Computed values

Q: What does GGA-PBEsol give for Ti3RhPt2 (space group P4/mmm, No. 123)?
A: The second-order elastic constant C33 is 341.0 GPa, the second-order elastic constant C44 is 86.18 GPa, the direction-averaged Drude plasma frequency is 5.489 eV, the in-plane Drude plasma frequency is 5.251 eV, the mean ρ_0 × λ over crystal directions is 6.635 10⁻¹⁶ Ω m² and the bulk resistivity × MFP, basal plane is 6.399 10⁻¹⁶ Ω m².

Task: estimate the GAM result for α-yttrium fluorosulfide.
Answer: lowest zone-center optical phonon frequency (negative if imaginary) 99.61 cm-1, mean clamped-ion dielectric constant 5.483 and polarization-averaged long-wavelength refractive index 2.341

Q: What does r²SCAN give for AuAlS2 (space group C2/c) (+0.75% biaxial strain in the (001) plane) (remark: without LO-TO splitting)?
A: The ω_max(Γ) is 448 cm-1.

Task: estimate the LDA result for Ba2ZnSeO6 (space group Fm-3m).
Answer: volume 12 Å^3/atom

Task: estimate the WC result for BaSrSeTe (space group R3m, No. 160).
Answer: bulk modulus K 39 GPa

Task: estimate the GGA-PBEsol result for Cd3ZnIn2 (space group P4/mmm, No. 123).
Answer: volume 21 Å^3/atom

Task: estimate the r²SCAN result for BaRuCdH6 (space group Cm, No. 8).
Answer: static dielectric constant ε_0 18

Task: estimate the GGA-PBEsol result for InAl4PSb4 (space group I-4).
Answer: formation energy -0.2 eV/atom